Calculated properties

r2SCAN+rVV10 predicts that Ru_5/m-WO3(001) (clean surface) (lowest in energy among the heaped or upright isomers) has a shortest Ru-Ru bond length in the cluster of 2.28 Å, a shortest adsorbate–O(surface) distance of 2.00 Å, a total Bader charge of the cluster of 1.81 e, a m_s of the cluster (Hirshfeld, net) of 3.5 Bohr magnetons and a cluster–support adhesion energy, E_adh (gas-phase cluster fixed in the adsorbed geometry as reference, positive for binding) of 8.43 eV.
r2SCAN+rVV10 gives a 2-atom Ru cluster on monolayer MoTe2 (lowest flat-lying form) (remark: the flat form isn't level) a shortest Ru-Ru bond length in the cluster of 2.35 Å, a shortest adsorbate–Te(surface) distance of 2.48 Å, a total Bader charge of the cluster of 0.00 e, a m_s of the cluster (Hirshfeld, net) of 3.4 Bohr magnetons and a cluster–support adhesion energy, E_adh (gas-phase cluster fixed in the adsorbed geometry as reference, positive for binding) of 3.14 eV.